Compound & Symmetry & Method & Formation energy from the elements [eV/atom] \\
\hline
ZrRhBi & P6$_{3}$mc & DFT-r2SCAN & -0.81 \\